Calculated properties

Formula	System	Functional	Remark	Result
gas-phase ligand exchange Ru(EtCp)2 + Al(CH3)3 → Ru(EtCp)(CH3) + Al(EtCp)(CH3)2	-	transition-state theory with Eckart tunneling on ωB97M-V//ωB97X-D3(BJ)	not checked against measurements; in ωB97M-V at 300 °C it's limited by the products' separation, so only an upper bound	log10 k at 100 °C (high-pressure limit, k in cm³ molecule⁻¹ s⁻¹) -49.8; log10 k at 200 °C (high-pressure limit, k in cm³ molecule⁻¹ s⁻¹) -40.8; log10 k at 300 °C (high-pressure limit, k in cm³ molecule⁻¹ s⁻¹) -35.0; log10 k at 400 °C (high-pressure limit, k in cm³ molecule⁻¹ s⁻¹) -31.6
antipolar orthorhombic Pbca HfO2 with 3.12% uncompensated O vacancies on the O sites	in-plane lattice fixed to that of the (111)-oriented polar phase under -2% biaxial strain, own lowest-energy orientation, Hf32O62 supercell	r2SCAN+rVV10	not checked against measurements	shortest pseudocubic lattice parameter 4.956 angstrom; intermediate-length cell edge in the pseudocubic setting 4.989 angstrom; longest edge of the pseudocubic cell 5.183 angstrom
perovskite-type CaHfO3	pseudomorphic (001) layer, equibiaxial strain +2%, crystal symmetry P21/m	LDA	not checked against measurements	ΔE_strain relative to the unstrained structure 55.8 meV per formula unit; average biaxial stress (+ tensile, − compressive) 7.0 GPa
bare TiN(100) surface	reaction RuO4 → RuO3* + O* at a full inhibitor layer of 1,2,4-triazole (bound by triazole → C2H2N3* + ½ H2; 5.6 per nm²), less one molecule per cell,, supercell area of 1.78 nm²	optB88-vdW//r2SCAN+rVV10	not checked against measurements	reaction energy from the separated reactants to the adsorbed products -4.34 eV